crystal	space group	case	method	remark	result
Sc2Cr2CSi2	C2/m	(100) surface, 12.7 Å film	PBEsol	-	near-Fermi-level density of states (DOS, window half-width ≈ 0.2 eV) 0.596 states/eV per atom; spin polarisation near the Fermi level 13.80 %
Pb2Cd2SnSe5	R-3m	(100) surface, 10.7 Å film	HSE06	-	calculated direct band gap 0.732 eV
MgZn5S3Te3	P3m1	neutral Zn vacancy (site 2 of 5), 36-atom cell	r²SCAN+D4	doubtful	net spin magnetic moment per cell 0.341 Bohr magnetons; maximum spin magnetic moment on a single atom 0.057 Bohr magnetons
K3InBr4	I4/mmm, #139	(100) surface plane, thickness t = 13.1 Å	PBEsol	-	surface energy σ 0.10 J/m²
MgPt5Pd2	I4/mmm, #139	(100) surface plane, thickness t = 7.8 Å	BEEF-vdW	-	calculated electronic band gap 0.00 eV
cristobalite-type GeO2	P41212, #92	(101) surface plane, thickness t = 8.2 Å	HISS	doubtful: it includes the strain energy of another functional's geometry	surface energy σ 0.73 J/m²
Ca2PdAl3	P63/mmc, #194	(10-10) surface plane, thickness t = 4.8 Å	PBEsol	-	near-Fermi-level density of states (DOS, window half-width ≈ 0.2 eV) 0.949 states/eV per atom
Hg2Zn2S3Se	Cm, #8	-	SevenNet-0 (machine-learned potential)	-	shear modulus (VRH average) 17.89 GPa; VRH Young's modulus 48.16 GPa; Poisson's ratio (Voigt–Reuss–Hill average) 0.346; longitudinal acoustic velocity (polycrystalline average) 3.552 km/s; shear sound speed (polycrystalline) 1.724 km/s; Debye temperature from elastic constants 198.9 K
MgPb4S2Se3	R3m	(11-20) surface, 4.2 Å film	HSE06	doubtful: the cells may differ in a second way, such as a distortion that only some of them made, so their differences needn't come from the stated change	calculated direct band gap 2.720 eV
RuIr	Pmma	(001) surface, 18.8 Å film	HSE06	-	work function φ 5.31 eV
SbSeO	-	atomically thin sheet	PBEsol	-	ionization energy 4.80 eV
HfWO5	Pm, #6	neutral O-site vacancy (site 5 of 10), supercell size: 28 atoms	DD-RSH-CAM	doubtful: the moment doesn't fit the electron count, so bands are partly filled on this k-mesh	calculated largest spacing between adjacent energy levels near the Fermi level 1.426 eV; calculated gap between the highest occupied and lowest unoccupied levels 0.000 eV; net spin magnetic moment per cell 1 Bohr magnetons; maximum spin magnetic moment on a single atom 0.912 Bohr magnetons
Sr3VN3	Cmcm	neutral V vacancy, 28-atom cell	DD-RSH-CAM	doubtful: the moment doesn't fit the electron count, so bands are partly filled on this k-mesh	calculated gap between the highest occupied and lowest unoccupied levels 0.000 eV; net spin magnetic moment per cell 2 Bohr magnetons; maximum spin magnetic moment on a single atom 0.711 Bohr magnetons
Sc4Zr	C2/m, #12	Ti atom occupying a Sc lattice site, 1-in-24 replacement	PBEsol	-	substitution energy E_sub 0.28 eV
ZrPd2Sb	P63/mmc, #194	-	HSE06	-	calculated electronic band gap 0.00 eV
Ca6Zn5Ga	Cmmm, #65	(010) surface plane, thickness t = 7.6 Å	r2SCAN	-	mean nearest-neighbour (NN) spacing 3.087 Å; film thickness (nucleus to nucleus) 5.174 Å; shortest interatomic contact 2.997 Å